Simulation summary

| Formula | Symmetry | Method | Remark | top zone-centre optical mode [1/cm] |
|---|---|---|---|---|
| AgIrCl2F4 | No. 12 | r2SCAN | without LO-TO splitting | 592 |